DFT results

Sn3S2Se (space group C2/m) (+2% uniaxial strain along [001], other dimensions held) was studied in rev-vdW-DF2, where its direction-averaged hole mass mh (harmonic mean) equals 0.137 m_e, its elastic strain energy equals 2.365 meV per atom and its uniaxial normal stress (compression negative) equals 1.564 GPa.
Hg2FI (space group I4mm, no. 107) was studied in GGA-PBEsol, where its direction-averaged hole mass mh (harmonic mean) equals 0.655 m_e.
CsPbBr2I (space group Amm2, no. 38) (ε = +3% along [100], all other strain components zero) was studied in GGA-PBE, where its direction-averaged hole mass mh (harmonic mean) equals 0.191 m_e.
Within DFT-LDA, cubic AlLaO3 (remark: doubtful) is found to have a direction-averaged hole mass mh (harmonic mean) of 0.889 m_e.
LaLuO3 (space group P3m1, no. 156) was studied in GGA-PBEsol (remark: doubtful), where its direction-averaged hole mass mh (harmonic mean) equals 1.184 m_e.
Within r²SCAN, ordered InP0.875As0.125 (space group Cm, no. 8) ((010) biaxial strain, ε = -2%) is found to have a direction-averaged hole mass mh (harmonic mean) of 0.183 m_e, an elastic strain energy of 8.947 meV per atom and an average in-plane stress (σxx + σyy)/2 (tensile > 0) of -2.732 GPa.
Within r²SCAN, Sc4Y3N7 (space group C2/m, no. 12) is found to have a direction-averaged hole mass mh (harmonic mean) of 0.371 m_e.
Within r²SCAN, GaAl2Sb2As (space group Imm2, no. 44) is found to have a direction-averaged hole mass mh (harmonic mean) of 0.166 m_e.
Within r²SCAN, LaHf2TaO8 (space group I-4) (remark: doubtful) is found to have a direction-averaged hole mass mh (harmonic mean) of 2.196 m_e.
SnPbZrTiO6 (space group Imm2) (+1.2% biaxial strain in the (001) plane) was studied in r²SCAN, where its direction-averaged hole mass mh (harmonic mean) equals 0.643 m_e, its elastic strain energy equals 1.839 meV per atom and its average in-plane stress (σxx + σyy)/2 (tensile > 0) equals 2.054 GPa.
ordered PbZnS1.5Se0.5 (space group P3m1, no. 156) was studied in WC, where its direction-averaged hole mass mh (harmonic mean) equals 0.512 m_e.
Within GGA-PBE, TiWO5 (space group Pmm2) (on the lattice of SnWO5) is found to have a direction-averaged hole mass mh (harmonic mean) of 2.396 m_e.